DFT-r2SCAN predicts that FeRu3Si4 [R-3m] has a density of 8.22 g/cm³, an energy above competing phases of 53 meV/atom, a cohesive energy of 5.80 eV/atom and a states at Fermi level of 0.10 per eV per atom.

DFT-HSE06 predicts that Ca1 O5 Ti2 [Pmmn, #59] has a lattice thermal conductivity in its best direction at 300 K by the Boltzmann equation in HSE06 of 7.24 W/(m K).